Computed values

Y10Sn3As3 (P-62m), neutral point defect As_Sn, supercell of 32 atoms
functional: DFT-LDA
mean density of states in a window of roughly ±0.4 eV centred on E_F: 0.762 states/eV per atom

VNICl3 (P-1)
functional: r2SCAN+D3(BJ)
volume per atom: 26 Å³ per atom

perovskite YTiO3 (Pnma), point defect Eu_Y, 1 out of 8
functional: r²SCAN
mean density of states in a window of roughly ±0.4 eV centred on E_F: 0.295 states/eV per atom
spin polarization near the Fermi level: 97.63 %
net magnetic moment of the simulation cell (spin only): 14 Bohr magnetons
largest atomic spin magnetic moment: 6.590 Bohr magnetons

La4SbSe2S (110) surface (Imma), 15.2 Å thin film
functional: r²SCAN
surface energy γ: 0.5 J/m^2